Formula, Space group, System, Theory, Result
In1 Rh2 Ta2, -, "(001)-oriented film, about 8 Å thick (on the ordered crystal's own axes), with Mo for the outermost Ta", PBEsol+SOC, density of states within about 0.2 eV of the Fermi level 1.357 states/eV per atom
hexagonal Ca1 Ge1 In1, "P6_3/mmc, hexagonal", -, N12, density of states within about 0.4 eV of the Fermi level 0.251 states/eV per atom
tetragonal Al1 Cu1 Ti1, "I4mm, tetragonal", "neutral vacancy on the titanium sublattice, 27-atom cell", DFT (r2SCAN), mean outward shift of the defect site's first shell of neighbours -0.026 Å; largest shift of a host atom 0.098 Å
tetragonal Al4 Pt4 Sr3, "I-42m, tetragonal", "neutral platinum-on-aluminum antisite, 33-atom cell", hybrid DFT (HSE06), density of states within about 0.4 eV of the Fermi level 0.356 states/eV per atom